First-principles data

ZnAl$_2$Se$_4$ (Pm) / HSEsol / formation energy: -0.93 eV/atom
Hf$_3$Pt$_4$Sb$_4$ (I$\bar{4}$2m) / r2SCAN / density: 11.87 g/cm³ / energy above competing phases: -125 meV/atom / cohesive energy: 5.69 eV/atom
RbCrO$_2$ (R$\bar{3}$m), start: HSE06 / spin-polarised G₀W₀@HSE06 (with PBE+U's spin-orbit coupling added) / band gap by G0W0 from HSE06 with spin-orbit coupling: 4.36 eV / splitting of the conduction edge between the spins by G0W0 from HSE06 with spin-orbit coupling: 0.68 eV / margin from the conduction edge up to the lowest empty d level by G0W0 from HSE06 with spin-orbit coupling: 0.00 eV
scheelite-type YVO$_4$ / r2SCAN / formation energy: -3.27 eV/atom